Calculated properties

ordered Hf0.25Zr0.75N (space group #164) by GGA-PBEsol -> resistivity ρ at 300 K 23 μΩ cm
dimorphite (tetraarsenic trisulfide), (100) face by r2SCAN+rVV10 -> surface energy 0.2 J/m2
Cu2MgSnSe4 (space group I-42m) by r²SCAN -> formation energy per atom -0.6 eV/atom
defect chalcopyrite ZnGa2Te4 (space group I-4), temperature: 300 by r²SCAN -> lattice thermal conductivity along the most conductive direction at 300 K (BTE, r2SCAN) 6.19 W m⁻¹ K⁻¹, average LTC at 300 K excluding isotope scattering, from r2SCAN Boltzmann transport calculations 5.71 W m⁻¹ K⁻¹, proportion of heat-carrying phonon scattering due to four-phonon interactions in an r2SCAN BTE calculation at 300 K 8.3 %, Λ at κ_cum/κL = 0.5 (r2SCAN phonon BTE, 300 K) 92.3 nm, lattice thermal conductivity along the a axis at 300 K from the Boltzmann transport equation with r2SCAN 5.27 W m⁻¹ K⁻¹, phonon thermal conductivity along b at 300 K from r²SCAN Boltzmann transport calculations 5.27 W m⁻¹ K⁻¹